Calculated properties

r2SCAN+rVV10 gives C4H8ClLiO2 (P2_12_12_1) a vibrational free energy (50 K) of 216 meV/atom, a vibrational free energy (100 K) of 215 meV/atom, a vibrational free energy (200 K) of 209 meV/atom, a vibrational free energy (298 K) of 199 meV/atom, a vibrational free energy (600 K) of 152 meV/atom and a vibrational free energy (1000 K) of 53 meV/atom.
r2SCAN+U predicts that Fe2Sn(PO4)3 (R-3c) (remark: Force constants that were fitted to randomly displaced supercells do give a clearly imaginary mode, which these waves may have missed) has a vibrational free energy (50 K) of 87 meV/atom, a vibrational free energy (100 K) of 85 meV/atom, a vibrational free energy (200 K) of 76 meV/atom, a vibrational free energy (298 K) of 61 meV/atom, a vibrational free energy (600 K) of -18 meV/atom and a vibrational free energy (1000 K) of -174 meV/atom.